Calculated properties

reaction Ni(CH2CHCH2)(Cp)* → Ni(CH2CHCH2)* + (Cp)* on Ni/Si-terminated NiSi(111) precovered with 13.0 Si per nm², in-plane cell area 1.16 nm² by harmonic transition-state theory on optB88-vdW//rev-vdW-DF2 (remark: the same calculation in rev-vdW-DF2 missed its lab check on clean surfaces' barriers; DFT didn't follow the whole path) => log10(k<sub>f</sub>/s⁻¹) at 200 °C 6.3, log10(k<sub>f</sub>/s⁻¹) at 300 °C 7.6, log10(k<sub>f</sub>/s⁻¹) at 400 °C 8.5, lg(k<sub>rev</sub>/s⁻¹) at 300 °C, site-normalised, unit coverages -9.6, log10 γ at 300 °C, γ = reaction probability per gas-surface collision -4.2
AlH(N(CH<sub>3</sub>)<sub>3</sub>)* → AlH* + N(CH<sub>3</sub>)<sub>3</sub>* on Al/Ni-terminated NiAl(110) by harmonic transition-state theory on RPBE//rev-vdW-DF2 => log10(k<sub>f</sub>/s⁻¹) at 200 °C 8.6, log10(k<sub>f</sub>/s⁻¹) at 300 °C 9.4, log10(k<sub>f</sub>/s⁻¹) at 400 °C 10.0, lg(k<sub>rev</sub>/s⁻¹) at 300 °C, site-normalised, unit coverages 11.3
reaction Pt(MeCp)(CH3)3* → Pt(MeCp)(CH2)(CH3)2* + H* on Si-terminated PtSi(011) (axes b < a < c) by harmonic transition-state theory on optB88-vdW//rev-vdW-DF2 (remark: the same calculation in rev-vdW-DF2 missed its lab check on barriers) => log10(k<sub>f</sub>/s⁻¹) at 200 °C -2.8, log10(k<sub>f</sub>/s⁻¹) at 300 °C -0.1, log10(k<sub>f</sub>/s⁻¹) at 400 °C 1.7, lg(k<sub>rev</sub>/s⁻¹) at 300 °C, site-normalised, unit coverages -14.3, log10 γ at 300 °C, γ = reaction probability per gas-surface collision -9.1
reaction H2O* + Cl* → HCl* + OH* on Si/Ti-terminated C54-TiSi2(131) (axes a < b < c) by harmonic transition-state theory on r2SCAN+rVV10//rev-vdW-DF2 (remark: the same calculation in rev-vdW-DF2 missed its lab check on barriers; freeing the products takes more than this barrier; a reactant or product has no intact minimum) => base-10 logarithm of the per-site forward rate constant in s⁻¹ at 200 °C and unit coverages -1.1, base-10 logarithm of the per-site forward rate constant in s⁻¹ at 300 °C and unit coverages 1.3, base-10 logarithm of the per-site forward rate constant in s⁻¹ at 400 °C and unit coverages 2.9